Task: estimate the r2SCAN+U+rVV10 result for MnAl2I6Br2 in C2/m.
Answer: magnitude of ms(Mn) with SOC 4.62 μ_B

Q: What does r2SCAN+U give for the sodium nickel osmium oxide Na3Ni2OsO6 in C2/m, #12?
A: The magnitude of ms(Ni) with SOC is 1.66 μ_B and the magnitude of ms(Os) with SOC is 1.38 μ_B.

Task: estimate the r2SCAN+U+rVV10 result for the thallium bismuth copper chloride TlBiCuCl6 in C2, #5.
Answer: magnitude of ms(Cu) with SOC 0.59 μ_B

Q: What does r2SCAN+rVV10 give for UCl3F in C2/m, #12?
A: The magnitude of ms(U) with SOC is 1.58 μ_B and the net spin moment with SOC is 1.92 μB per formula unit.

Task: estimate the r2SCAN result for Cs2AmF8 in I4/mmm.
Answer: magnitude of ms(Am) with SOC 2.98 μ_B and net spin moment with SOC 2.88 μB per formula unit

Task: estimate the r2SCAN result for the sodium chromium hafnium sulfide Na2CrHfS4 in P2/m, #10.
Answer: magnitude of ms(Cr) with SOC 3.38 μ_B

Q: What does r2SCAN give for the rubidium lithium osmium oxide RbLi6OsO6 in R-3m, #166?
A: The magnitude of ms(Os) with SOC is 1.42 μ_B.

Q: What does r2SCAN+U give for the rubidium potassium neptunium chloride Rb2KNpCl6 in P21/c, #14?
A: The magnitude of ms(Np) with SOC is 3.58 μ_B and the net spin moment with SOC is 3.88 μB per formula unit.

Task: estimate the r2SCAN result for the potassium sodium neptunium oxide KNa2NpO4 in Fmmm, #69.
Answer: magnitude of ms(Np) with SOC 1.57 μ_B

Q: What does r2SCAN+U give for the lead cadmium nickel fluoride PbCdNiF6 in P-31c, #163?
A: The magnitude of ms(Ni) with SOC is 1.75 μ_B.

Task: estimate the r2SCAN+rVV10 result for Cs2HgTaBr6 in Pmmn.
Answer: magnitude of ms(Ta) with SOC 0.59 μ_B

Q: What does r2SCAN+rVV10 give for the barium plutonium chloride BaPuCl6 in R-3, #148?
A: The magnitude of ms(Pu) with SOC is 3.67 μ_B and the net spin moment with SOC is 3.84 μB per formula unit.